DFT results

At the PBEsol on HSE06 geometries level, an O vacancy with added N (charge +3; spin moment 2 μB; 0.1 Å into the orthorhombic Hf0.5Zr0.5O2 from the interface; nearest its centre are N at 0.0 Å, O at 1.2 Å and Hf at 2.2 Å) in a stack of o-Hf0.5Zr0.5O2(100)/a-SiO2 heterostructure (remark: atoms' shifts narrowly missed their lab check; one small model of the interface; the alloy is an ordered stand-in; includes a wider rearrangement of the stack; atoms move off their sites) shows a defect-induced initial-state O 1s core-level shift for one atom 3.3 Å from the defect center of 0.62 eV, a defect-induced initial-state O 1s core-level shift for one atom 3.4 Å from the defect center of 0.69 eV, a defect-induced initial-state Si 2p core-level shift for one atom 3.4 Å from the defect center of 0.89 eV and a defect-induced initial-state Si 2p core-level shift for one atom 3.5 Å from the defect center of 0.47 eV.

At the r2SCAN+rVV10 level, the band of the Ga-O stretch of O bonded to Ga and Si (mixed with the antisymmetric Si-Cl stretch of Cl bonded to Si; one mode per cell) at the reacting site before the step O-H* + O-Si(SiCl3)Cl2* → (O)2Si(SiCl3)Cl* + HCl (earlier: Si2Cl6 binds at O-H and loses Cl as HCl; SiCl3 = trichlorosilyl) on amorphous InGaZnO4 with 6.9 OH/nm² (supercell cross-section 1.2 nm²) (remark: not checked against measurements; one small patch, and a learned potential made the glass) shows an IR intensity per cell with the field normal to the surface of 85 km/mol.